Computed values

OH-terminated α-cristobalite SiO2(101) bearing 4.9 single Si–OH groups per square nanometer, Hf atom (in C8H21HfN2S; bonded to 2 N and S, and to 2 O of the surface) of the adsorbed product of the step O-Hf(NEt2)3* + H2S → O-Hf(NEt2)2(SH)* + HNEt2 (earlier: Hf(NEt2)4 binds at O-H and loses NEt2 as HNEt2), coverage 0.61 per nm² by r²SCAN ΔSCF on r²SCAN+rVV10 geometries (remark: its lab check passed, but had no case like this; its calibration, in a metal, may not carry over; the product may have lower forms; less sure for a transition metal in a compound) -> Hf 4f7/2 binding energy (referenced to the vacuum level of the adsorbate-free surface, calibrated to one measured line) 20.98 eV
monoclinic gallium oxide, Ga-site Li next to the Li interstitial, charge 0, spin 1/2, on the Ga site with 4 O at a mean 1.84 Å, about C1 symmetry, nucleus: Ga with 4 O at 1.81 to 1.88 Å, 1.88 Å from the atom with the most spin by r²SCAN on HSE06 geometries (remark: a lower, rearranged state exists; the isotropic part lacks core polarization; in a test radical the isotropic part was over 25% off the all-electron value) -> ⁶⁹Ga isotropic hyperfine coupling -80.1 MHz, axial hyperfine coupling constant b of ⁶⁹Ga (with A∥ = a + 2b) 1.29 MHz
amorphous HfO2 with 6.7 OH per nm², band of the umbrella of CH3 bonded to Si (3 modes per cell) at the reacting site after the step O-H* + SiMe3(NMe2) → O-SiMe3* + HNMe2, 1.2 nm² cell by DFT-PBEsol (remark: not checked against measurements; one small patch, and a learned potential made the glass; the product may have lower forms) -> surface-normal component of the infrared intensity per cell 34 km/mol
hydroxylated wurtzite ZnO(0001), with 5.6 bridging OH per nm², In atom (in C10H14InO4; bonded to 4 O, and to 2 O of the surface) of the adsorbed product of the step O-H* + In(acac)3 → O-In(acac)2* + Hacac, coverage 0.92 per nm² by r²SCAN ΔSCF on r²SCAN+rVV10 geometries (remark: its lab check passed, but had no case like this; the slab has an unscreened polarization field; the slab's own field lowers the top's lines by roughly 0.2 eV against the substrate's; its calibration, in a metal, may not carry over; the product may have lower forms) -> In 3d5/2 binding energy (referenced to the vacuum level of the adsorbate-free surface, calibrated to one measured line) 447.77 eV
m-phase Hf0.5Zr0.5O2 (P21/c) containing magnesium at 6.25% and tungsten at 6.25% of all cations, stress-free, one quasi-random Hf14Zr14Mg2W2O64 cell by DFT (LDA) -> mean static dielectric constant at fixed strain 19.4, minimum principal value of the static relative permittivity tensor at fixed strain 15.8, intermediate principal static dielectric constant (strain-clamped) 20.3, ε_max^S (static, largest principal value) 22.0
interstitial O near the HfO2/Si(001) interface, 0.7 Å into the Si from interface 1, the upper (001) face of Si against HfO2, bonded to 2 Hf + 1 Si at charge 0, bonded to 3 Hf at charge -2, Fermi level at the VBM of Si, against O2 molecules by HISS (remark: one site in one model; includes a wider rearrangement of the stack; its rebonding leaves an atom further out short of a bond; not converged with the cell's size; its depth differs with its charge; not checked against measurements) -> formation energy (q = -1) -1.30 eV
CH3OH* → CH3O* + H* on Ru(0001) at a DMBD precoverage of 1.3 nm⁻², 1.59 nm² cell, dmbd: 2,3-dimethylbutadiene by RPBE//rev-vdW-DF2 (remark: the clean surface's cell may differ in width) -> change in apparent activation energy relative to the clean surface, both measured from the gas phase 0.07 eV
AlF2I adsorbate on NiAl(100), Al-terminated by detailed balance with unit sticking on r²SCAN+rVV10//rev-vdW-DF2 (remark: the same calculation in rev-vdW-DF2 missed its lab check on binding energies) -> desorption rate constant at 200 °C, log10(k/s⁻¹) -15.8, desorption rate constant at 300 °C, log10(k/s⁻¹) -10.1, desorption rate constant at 400 °C, log10(k/s⁻¹) -6.1
amorphous 2:1:3 indium-gallium-zinc oxide, O atom (bonded to 1 Ga and 2 Zn; 3.67 Å from the defect) at an O vacancy (charge +2; the missing O was bonded to 2 In and 2 Zn; nearest metals Zn at 2.1 Å, In at 2.3 Å, In at 2.3 Å, Zn at 2.4 Å and Zn at 3.5 Å) by DFT-r2SCAN (remark: not checked against measurements; a learned potential made the glass; without the cell's charged background, about 0.2 eV higher per unit of positive charge; with the core hole its sign may differ) -> initial-state ΔBE(O 1s) vs. the O mean in the defect-free film 0.34 eV, initial-state chemical shift of the O 1s XPS binding energy from the same atom's defect-free value -0.05 eV
reaction Cu(P(CH3)3)Cp(g) + 1/3 NH3(g) → Cu(s) + CpH(g) + P(CH3)3(g) + 1/6 N2(g) by r²SCAN+rVV10//rev-vdW-DF2 (remark: this method missed its lab check, putting depositions too far uphill) -> ZPE-uncorrected reaction energy (electronic energies only) 0.02 eV, reaction free energy at 200 °C with each gas at 1 bar -0.57 eV, reaction free energy at 300 °C with each gas at 1 bar -0.67 eV, reaction free energy at 400 °C with each gas at 1 bar -0.77 eV
reaction Mo(PhEt)2* → Mo(PhEt)* + PhEt* on Mo(110) precovered with 9.1 O per nm², 1.75 nm² cell, PhEt: ethylbenzene by harmonic transition-state theory on rev-vdW-DF2 (remark: this method missed its lab check on clean surfaces' barriers; the path may rise further; any barrier to entering the layer is left out; only an estimate, as no saddle converged; may be too fast, as any rise to the separated fragments isn't counted) -> log10 of the reactive sticking coefficient at 300 °C, neglecting site blocking by the layer 0.0
monoclinic zirconia (P21/c, no. 14), O-site Cl next to the H interstitial, charge -1, spin 1/2, on the O site with 3 Zr at a mean 2.09 Å, about C1 symmetry, nucleus: Zr with 7 O at 2.05 to 2.34 Å and 1 Cl at 3.28 Å, 4.02 Å from the atom with the most spin by PBEsol on HSE06 geometries -> integrated spin magnetization in the atom's Voronoi volume 0.038 electrons
amorphous In2O3, O atom (bonded to 3 In; 3.46 Å from the defect) at interstitial H (charge +1; as a hydroxyl; nearest metals In at 2.6 Å, In at 2.7 Å, In at 3.1 Å, In at 3.3 Å and In at 3.4 Å) by HSE06 on r²SCAN geometries (remark: such values missed their lab check; a learned potential made the glass; includes a lasting rearrangement of the glass) -> ¹⁷O quadrupole coupling constant (C_Q) 4.52 MHz
transition state for O diffusion into Sc-terminated ScSi(010), axes c < a < b, the most weakly bound atom of an adsorbed layer of 10.3 O atoms/nm² (6 per cell), with the others left on the surface, between its most stable site up to 2.15 Å deep and that 2.15 to 4.3 Å deep by rev-vdW-DF2 (remark: the saddle leads to a state with a displaced host atom) -> height h of O above the top atoms of the bare surface -2.19 angstrom, O–Si nearest-neighbour distance 1.72 angstrom, O–Sc nearest-neighbour distance 2.01 angstrom, distance from O to its nearest O neighbor in the adlayer 3.55 angstrom, AIM atomic charge q_O -1.54 e
a-InGaZnO4 with OH coverage of 6.9 nm⁻², surface Ga atom (bonded to 3 O, and to N of the adsorbate; 1.0 Å below the adsorbate-free surface's top heavy atom) beside the adsorbed product of the step O-H* + Ta(NtBu)(NEt2)3 → O-Ta(NtBu)(NEt2)2* + HNEt2, coverage 0.86 per nm² by PBEsol ΔSCF on r²SCAN+rVV10 geometries (remark: its lab check passed, but had no case like this; one small patch, and a learned potential made the glass; the surface is metastable, as it has a lower form; the product may have lower forms) -> ΔBE(Ga 2p3/2) vs. the substrate peak 0.22 eV
Pca2₁ Hf0.75Zr0.25O2 with 6.25% Si on the cation sites, stress-free, one quasi-random Hf23Zr7Si2O64 cell by DFT-PBEsol (remark: not checked against measurements) -> unit-cell edge length a 5.272 angstrom, lattice constant b 4.995 angstrom, cell length c 5.022 angstrom
the reaction CH3OH* → CH3O* + H* on Rh(111) precovered with 1.9 acac per nm², 1.57 nm² cell, acac: acetylacetonate by harmonic transition-state theory on r²SCAN+rVV10//rev-vdW-DF2 (remark: the same calculation in rev-vdW-DF2 missed its lab check on clean surfaces' barriers; the barrier may be too high, as the path starts above the reactants' lowest state; the slab's lower magnetic state isn't used) -> log10 k_fwd (s⁻¹) at 200 °C 3.5, log10 k_fwd (s⁻¹) at 300 °C 5.3, log10 k_fwd (s⁻¹) at 400 °C 6.5, log10 of the reverse rate coefficient in s⁻¹ per surface site at 300 °C, for unit coverages of the reacting species 5.0
amorphous 3:1:1 indium-gallium-zinc oxide, In atom (bonded to 6 O; 3.50 Å from the defect) at an O vacancy holding two H (charge +2; as one H on metal and a hydroxyl; the missing O was bonded to 1 In and 2 Ga; nearest metals Ga at 1.9 Å, Ga at 2.2 Å, In at 2.8 Å, In at 3.4 Å and In at 3.5 Å) by LAK on r²SCAN geometries (remark: such values missed their lab check, which had only other elements; a learned potential made the glass) -> ¹¹⁵In quadrupolar coupling constant C_Q 146 MHz
Si–Ge bond oxidation by aqueous H2O2/HF in the SiH(GeH3)(OH)-GeH3 cluster model of SiGe, 3 further explicit waters, etchant at 1 mol/L, its parts already together, multistep oxidation by ωB97M-V/SMD//B3LYP-D4 (remark: this method missed its lab check) -> electronic energy of the reactant complex relative to the isolated reactants -36.2 kJ/mol, E_elec rel. to isolated reactants (TS1, Si-O formation, 5 × H transfer) 17.9 kJ/mol, adduct-intermediate electronic energy measured from the reactants at infinite separation -9.3 kJ/mol, electronic energy of the second transition state relative to the separated reactants (Ge-O forms, Si-Ge breaks, O-O breaks and 3 H transfers) 37.7 kJ/mol, Eel(product complex) − Eel(separated reactants) -502.9 kJ/mol
otherwise unpassivated InAs(110) surface, reaction In(CH3)2* → InCH3* + CH3* (decomposition of an adsorbed fragment; the group's CH3 moves to a surface In atom that is three or more bonds from its site, and its In atom bonds to a surface In atom that is bonded to its site) at two bonded surface atoms (In-CH3 and As-In(CH3)2), 1.57 nm² cell by HSE06-D3(BJ)//r²SCAN+rVV10 (remark: r2SCAN+rVV10 missed its lab check on barriers) -> E_act 0.69 eV, backward reaction barrier 0.28 eV
(Bi, Sc) co-substituted perovskite SrTiO3 (1 Bi on Sr sites and 1 Sc on Ti sites per 8 formula units), one quasi-random cell, stress-free, space group R3, pseudocubic axes a ≤ b ≤ c by PBEsol on r²SCAN+rVV10 geometries (remark: not checked against measurements) -> avg. O Born effective charge (BEC, aa component) -2.98 e, average Z*bb(O) -2.98 e, ⟨Z*cc⟩ of O -2.98 e
pristine am-Al2O3 surface, Cl atom (in BCl2; bonded to B, and to Al of the surface) of reacted BCl3 (split into BCl2 (on Al and O) and Cl (on Al)), coverage 0.90 per nm² by r²SCAN on r²SCAN+rVV10 geometries (remark: one small patch, and a learned potential made the glass; other products may be lower) -> ground-state QTAIM charge of Cl -0.72 e, final-state partial charge on Cl from Bader analysis, including the charge of the core hole 0.03 e, ΔN_Bader of the adsorbate (core-hole state minus ground state, overestimates charge transfer) 0.18
surface reaction CH3N(CH3)CH2C(CH3)O_ads → CH3N(CH3)CH2C(CH2)O_ads + H_ads on NiSi(010) terminated by both Ni and Si atoms (axis convention b < a < c) by rev-vdW-DF2 (remark: not checked against measurements) -> ΔEr (each adsorbed species calculated separately) 0.51 eV
ZrO2:Be (3.12 cat%) in the monoclinic P21/c phase with compensating V_O on 1.56% of sites, clamped to the polar phase's (111) plane at 0% biaxial strain, in its own lowest orientation, one quasi-random Zr31BeO63 cell by r²SCAN+rVV10 (remark: the monoclinic phase is strongly distorted) -> average bond length lav of Zr 2.131 angstrom
Bi_5 cluster adsorbed on Ag(111), lowest form found, unreacted with the surface by r²SCAN+rVV10 (remark: this method missed its lab check) -> cluster binding energy per atom vs. separated adatoms on the surface (positive = bound) 0.45 eV, binding energy of one atom to the rest of the adsorbed cluster, relative to an isolated adatom (positive if bound) 0.41 eV, average binding energy per atom of the supported cluster, free-atom reference (positive = bound) 2.88 eV, reaction energy for dissociation into adsorbed fragments of 3 and 2 atoms 0.50 eV
complex of Mn_Mo and a nearby H adatom in unsupported monolayer 2H-MoSe2 by DFT-HSE06 (remark: the same atoms are lower as another defect; such sites, shapes and spins missed their lab check) -> H height above the top atomic layer in charge state -2 1.18 angstrom, Bader charge of the H atom in charge state -2 -0.10 e
gaseous Co(SiCl3)(CO)4, name: tetracarbonyl(trichlorosilyl)cobalt by binary-encounter-Bethe (BEB) theory on Hartree-Fock orbitals with an ωB97M-V threshold (remark: not checked against measurements; its ionization threshold is unsure) -> total EI cross section (10 eV) 0.140 Å², total EI cross section (12 eV) 0.578 Å²
Ga vacancy with added 2 H near the interface of SiO2 on the polar faces of GaN, 3.3 Å into the GaN from interface 1, the Ga face, (0001), of GaN against SiO2 by DFT-r2SCAN (remark: one site in one model; the defect moves or rebonds away from this site; not checked against measurements) -> energy released on binding 2 free H atoms, EF = E_VBM of GaN 8.87 eV
clean diamond(001)-2×1, neutral Ge atom on C's site, 1.01 nm² cell by r²SCAN+rVV10 -> Bader charge of the Ge atom (in the fourth atomic layer (between the dimer rows)) 1.67 e, Bader charge of the Ge atom (in the fourth atomic layer (under a dimer row)) 1.69 e, QTAIM charge of the Ge atom in the sixth atomic layer 1.70 e, Bader charge of the Ge atom (in the ninth atomic layer) 1.70 e
alpha-tellurium dioxide, Mn interstitial by DFT-HSE06 (remark: this charge state isn't settled) -> distance between Mn and its nearest neighbor O in the +4 charge state 1.75 angstrom, distance between Mn and its nearest neighbor O in the +3 charge state 1.84 angstrom, distance between Mn and its nearest neighbor O in the +2 charge state 2.03 angstrom, distance between Mn and its nearest neighbor O in the -1 charge state 1.84 angstrom, distance between Mn and its nearest neighbor O in the -2 charge state 1.96 angstrom
In2O3 (Ia-3) with Re on 3.12% of the In sites (9.5×10²⁰ cm⁻³), periodic array of neutral dopants, site beside 6 O, at the undoped r2SCAN lattice, site symmetry -3, no spin-orbit coupling by DFT-r2SCAN (remark: not checked against measurements) -> EF relative to the CB edge (undoped host, rigid bands, equal number of added electrons) 1.207 eV, rigid-band density of states at the Fermi level of the undoped host at the same electron concentration 1.6e+21 per eV per cm³
tetragonal strontium titanate (I4/mcm, no. 140), Ti-site Tc, net spin 0 μB at charge +3 and 1 μB at charge +2 by DFT-r2SCAN (remark: depends on the cell's size; may include a distortion of the host itself; this method missed its lab check) -> (+3/+2) triple donor level above the valence band 0.87 eV, (+3/+2) triple donor level below the conduction band 1.44 eV